First-principles data

Formula & Case & Method & Remark & Result \\
\hline
a shorted capacitor of wurtzite AlN (0001) between Pt(111) electrodes & 8 cation planes thick, fcc Pt strained to fit the film, abrupt single-domain model, with 1 N added for each outermost cation at its top interface, polarized toward the top interface & LDA on r2SCAN+rVV10 geometries & not checked against measurements; an electrode reconstructed; an electrode reconstructed in the reference capacitor & n-type Schottky barrier shift at the top interface with respect to the stoichiometric case -1.05 eV \\
tetragonal (P4mm) BaTiO$_{3}$(001) sandwiched between SrO-terminated SrRuO$_{3}$(001) electrodes under short-circuit conditions & 17 cation planes thick, ending in TiO2, cubic perovskite SrRuO3 strained to fit the film, abrupt single-domain model, with Al in place of all the outermost cations at its top interface, polarized toward the top interface, reached by spontaneous reversal from the opposite polarity & r2SCAN+rVV10 & not checked against measurements; sensitive to spin & shift of the top interface's electron barrier from the stoichiometric interface's (with the stoichiometric capacitor polarized the opposite way) 0.25 eV \\
(001)-oriented polar orthorhombic Hf$_{0.5}$Zr$_{0.5}$O$_{2}$ (space group Pca2_1) between short-circuited (110)-oriented molybdenum electrodes & 8 cation planes thick, ordered alloy, bcc Mo strained to fit the film, single domain, polarization counted from cubic fluorite, with Sn in place of all the outermost cations at its top interface, polarized toward the top interface & r2SCAN+rVV10 & not checked against measurements; an interface reacted & n-type Schottky barrier shift at the top interface with respect to the stoichiometric case 0.19 eV \\
(001)-oriented polar orthorhombic Hf$_{0.5}$Zr$_{0.5}$O$_{2}$ (space group Pca2_1) between short-circuited tantalum-terminated TaN(111) electrodes & cation-ordered alloy, 8 cation planes thick, rocksalt TaN coherently strained to the film, sharp interfaces, no domain walls, P with respect to cubic fluorite, oxygen excess of 1/2 per outermost cation at the upper interface, P away from that interface & PBEsol on r2SCAN+rVV10 geometries & not checked against measurements; an electrode reconstructed; an electrode reconstructed in the reference capacitor & n-type Schottky barrier shift at the top interface with respect to the stoichiometric case -0.27 eV \\
(111)-oriented polar orthorhombic ZrO$_{2}$ (space group Pca2_1) between short-circuited (0001)-oriented ruthenium electrodes & 6 cation planes thick, hcp Ru strained to fit the film, abrupt single-domain model, polarization counted from cubic fluorite, with 1/2 O removed and 1/2 N added for each outermost cation at its top interface, polarized toward the top interface & PBEsol on r2SCAN+rVV10 geometries & not checked against measurements & n-type Schottky barrier shift at the top interface with respect to the stoichiometric case -0.35 eV \\
(001)-oriented polar orthorhombic Hf$_{0.5}$Zr$_{0.5}$O$_{2}$ (space group Pca2_1) between short-circuited oxygen-terminated IrO$_{2}$(100) electrodes & 8 cation planes thick, ordered alloy, rutile IrO2 strained to fit the film, abrupt single-domain model, polarization counted from cubic fluorite, with 1/2 O added and 1/2 H added for each outermost cation at its top interface, polarized away from the top interface & LDA on r2SCAN+rVV10 geometries & not checked against measurements; the reference film became distorted at an interface & n-type Schottky barrier shift at the top interface with respect to the stoichiometric case 0.22 eV \\
(111)-oriented polar orthorhombic HfO$_{2}$ (space group Pca2_1) between short-circuited (0001)-oriented ruthenium electrodes & 6 cation planes thick, hcp Ru strained to fit the film, abrupt single-domain model, polarization counted from cubic fluorite, with 1/2 N added for each outermost cation at its top interface, polarized away from the top interface & TASK on r2SCAN+rVV10 geometries & not checked against measurements & n-type Schottky barrier shift at the top interface with respect to the stoichiometric case 0.42 eV \\
short-circuited Ru(0001)/wurtzite Al$_{0.67}$Sc$_{0.33}$N(0001)/Ru(0001) capacitor & 8 cation planes thick, ordered alloy with zigzag chains of the rarer cation, hcp Ru strained to fit the film, abrupt single-domain model, with 1/3 N removed for each outermost cation at its top interface, polarized away from the top interface & LDA on r2SCAN+rVV10 geometries & not checked against measurements & n-type Schottky barrier shift at the top interface with respect to the stoichiometric case -0.11 eV \\
(111)-oriented polar orthorhombic Hf$_{0.5}$Zr$_{0.5}$O$_{2}$ (space group Pca2_1) between short-circuited (0001)-oriented ruthenium electrodes & 6 cation planes thick, ordered alloy, hcp Ru strained to fit the film, abrupt single-domain model, polarization counted from cubic fluorite, with Mo in place of all the outermost cations and 1 O added for each outermost cation at its top interface, polarized away from the top interface & r2SCAN+rVV10 & not checked against measurements & n-type Schottky barrier shift at the top interface with respect to the stoichiometric case 0.68 eV \\
(001)-oriented polar orthorhombic ZrO$_{2}$ (space group Pca2_1) between short-circuited (110)-oriented molybdenum electrodes & 8 cation planes thick, bcc Mo strained to fit the film, abrupt single-domain model, polarization counted from cubic fluorite, with 1/2 O added for each outermost cation at its top interface, polarized toward the top interface & r2SCAN+rVV10 & not checked against measurements & n-type Schottky barrier shift at the top interface with respect to the stoichiometric case -0.02 eV \\
a shorted capacitor of polar (Pca21) Hf0.5Zr0.5O2 (111) between Rh(111) electrodes & 6 cation planes thick, ordered alloy, fcc Rh strained to fit the film, abrupt single-domain model, polarization counted from cubic fluorite, with 1 O removed for each outermost cation at its top interface, polarized away from the top interface & LDA on r2SCAN+rVV10 geometries & not checked against measurements & n-type Schottky barrier shift at the top interface with respect to the stoichiometric case -0.37 eV \\
a shorted capacitor of polar (Pca21) Hf0.5Zr0.5O2 (111) between Ir(111) electrodes & 6 cation planes thick, ordered alloy, fcc Ir strained to fit the film, abrupt single-domain model, polarization counted from cubic fluorite, with 1/2 F added for each outermost cation at its top interface, polarized toward the top interface & r2SCAN+rVV10 & not checked against measurements & n-type Schottky barrier shift at the top interface with respect to the stoichiometric case 0.20 eV \\
short-circuited metal-insulator-metal stack (metal: Pt(111), insulator: wurtzite Al$_{0.67}$Sc$_{0.33}$N(0001)) & 8 cation planes thick, ordered alloy with zigzag chains of the rarer cation, fcc Pt strained to fit the film, single domain, with In in place of all the outermost cations at its top interface, polarized toward the top interface & RPBE on r2SCAN+rVV10 geometries & not checked against measurements; a band edge is near the Fermi level in r2SCAN+rVV10, so carriers may spill into the film & n-type Schottky barrier shift at the top interface with respect to the stoichiometric case 1.03 eV \\
(001)-oriented polar orthorhombic Hf$_{0.5}$Zr$_{0.5}$O$_{2}$ (space group Pca2_1) between short-circuited (110)-oriented tungsten electrodes & thickness: 8 cation planes, alloy: ordered, electrodes: bcc W strained to the film, model: abrupt, single-domain, P reference: cubic fluorite, top interface: 100% Sc on the outermost cation sites and 1/2 O removed per site, P direction: top to bottom & RPBE on r2SCAN+rVV10 geometries & not checked against measurements & n-type Schottky barrier shift at the top interface with respect to the stoichiometric case 0.80 eV \\
a shorted capacitor of polar (Pca21) Hf0.5Zr0.5O2 (111) between Pt(111) electrodes & 6 cation planes thick, ordered alloy, fcc Pt strained to fit the film, abrupt single-domain model, polarization counted from cubic fluorite, with 1/2 H added for each outermost cation at its top interface, polarized toward the top interface & r2SCAN+rVV10 & not checked against measurements; an electrode reconstructed; an electrode reconstructed in the reference capacitor & n-type Schottky barrier shift at the top interface with respect to the stoichiometric case -0.25 eV \\
short-circuited Ru(0001)/wurtzite AlN(0001)/Ru(0001) capacitor & 8 cation planes thick, hcp Ru strained to fit the film, abrupt single-domain model, with 2/3 N added for each outermost cation at its top interface, polarized toward the top interface & PBEsol on r2SCAN+rVV10 geometries & not checked against measurements; sensitive to the k-mesh in the reference capacitor & n-type Schottky barrier shift at the top interface with respect to the stoichiometric case -0.16 eV \\
(0001)-oriented wurtzite AlN between short-circuited titanium-terminated TiN(111) electrodes & 8 cation planes thick, rock-salt TiN strained to fit the film, abrupt single-domain model, with 1 N added for each outermost cation at its top interface, polarized toward the top interface & TASK on r2SCAN+rVV10 geometries & not checked against measurements; sensitive to spin in the reference capacitor & n-type Schottky barrier shift at the top interface with respect to the stoichiometric case 0.59 eV \\
a shorted capacitor of polar (Pca21) ZrO2 (001) between W(110) electrodes & 8 cation planes thick, bcc W strained to fit the film, abrupt single-domain model, polarization counted from cubic fluorite, with 1/2 O removed for each outermost cation at its top interface, polarized toward the top interface & LDA on r2SCAN+rVV10 geometries & not checked against measurements & n-type Schottky barrier shift at the top interface with respect to the stoichiometric case -0.53 eV \\